Task: estimate the PBEsol + transition-state theory with r2SCAN vibrations result for cubic cobalt monosilicide (P2₁3, #198) (no deviation from stoichiometry) (remark: the same calculation in r2SCAN missed its lab check on diffusion in compounds; the vibrations' electronic state is unsure; a lower path may exist).
Answer: log10 of the net-transport (not tracer) diffusivity of Si in cm²/s at 100 °C -40.2, log10 of the net-transport (not tracer) diffusivity of Si in cm²/s at 300 °C -26.4 and log10 of the net-transport (not tracer) diffusivity of Si in cm²/s at 400 °C -22.6

Task: estimate the PBEsol + transition-state theory with r2SCAN vibrations result for cubic cobalt disilicide (Fm3̄m, #225) (no deviation from stoichiometry) (remark: the same calculation in r2SCAN missed its lab check on diffusion in compounds; the vibrations may not be converged with the k-points; a lower path may exist).
Answer: log10 of the net-transport (not tracer) diffusivity of Si in cm²/s at 100 °C -50.7, log10 of the net-transport (not tracer) diffusivity of Si in cm²/s at 300 °C -34.5 and log10 of the net-transport (not tracer) diffusivity of Si in cm²/s at 400 °C -30.0